[HISS] vacant O site near the interface of (001)-oriented monoclinic HfO₂ on amorphous SiO₂, 2.5 Å from interface 1 in m-HfO₂ (remark: one site in one model; a metastable level in HSE06; the same calculation in HSE06 missed its lab check): transition level above valence band of monoclinic HfO2 (+2/+1) = 4.18 eV, transition level above valence band of monoclinic HfO2 (+1/0) = 4.08 eV